First-principles data

Crystal; Case; Method; Remark; log₁₀ of the net reaction rate per surface site (s⁻¹) at 150 °C, side reactions ignored; log₁₀ of the net reaction rate per surface site (s⁻¹) at 250 °C, side reactions ignored; log₁₀ of the net reaction rate per surface site (s⁻¹) at 350 °C, side reactions ignored
clean copper (111) surface; "reaction Hf(NMe2)4 → C8H23HfN4* + H* (by C-H scission; Hf(NMe2)4 = tetrakis(dimethylamido)hafnium) at a full inhibitor layer of methanethiol (bound by MeSH → CH3S* + ½ H2; 6.1 per nm²), 1.48 nm² supercell, gas pressure 10 Pa"; transition-state theory on r2SCAN+rVV10; "not checked against measurements; an unconfirmed saddle; assumes that the H is carried off; other bonds change too; the inhibitors move aside, over an unknown barrier; with estimated vibrations"; -21.2; -18.2; -16.1